First-principles data

We ran HSE on a HfWO₄(110) slab (I4₁md, No. 109) (4.8 Å thick film) (remark: doubtful: it includes the strain energy of another functional's geometry) and found that its surface energy is 1.23 J/m2.
We ran PET-OMat-S (machine-learned potential) on an In₃P₂As(101̄0) slab (P6₃mc, No. 186) (10.9 Å thick film) and found that its surface energy is 0.46 J/m2.
When a BaZnGa(112̄0) slab (P6₃/mmc, No. 194) (10.9 Å thick film) is calculated with r2SCAN+SOC, the surface energy is 0.71 J/m2.
When a ScNb₂B₆(101̄0) slab (P6/mmm, No. 191) (18.6 Å thick film) is calculated with HSE (remark: doubtful: it includes the strain energy of another functional's geometry), the surface energy is 3.84 J/m2.